Simulation summary

## triclinic B2 Ga1 O4 S2 Sr1 (space group P-1, triclinic)
GGA-PBEsol results
remark: doubtful: the cell and its end members may not have kept one structure
mixing enthalpy with respect to R-3 SrGaB2O6 and R-3 SrGaB2S6: -83.09 meV atom⁻¹